crystal  case  functional  remark  result
SiH3N(CH3)2 adsorbed on Si-terminated NiSi2(111) precovered with 1.7 PF3 per nm²  1.15 nm² cell  rev-vdW-DF2  an adsorbed state may be short-lived  d_min(N–Si), adsorbate N to surface Si 2.05 Å; C–N bond length in the adsorbate 1.50 Å; N–Si bond length in the adsorbate 1.84 Å; maximum Si-H bond length within the adsorbate 1.49 Å
N(CH3)2/Si-terminated NbSi2(10-12) with an C precoverage of 5.9 nm⁻²  supercell area of 1.53 nm²  rev-vdW-DF2  the surface itself rearranges; the layer rearranges into a lower form than its reference; the search may have missed a lower arrangement of the layer; the layer is metastable  d_min(N–Si), adsorbate N to surface Si 1.74 Å; maximum C-H bond length within the adsorbate 1.11 Å; maximum C-N bond length within the adsorbate 1.46 Å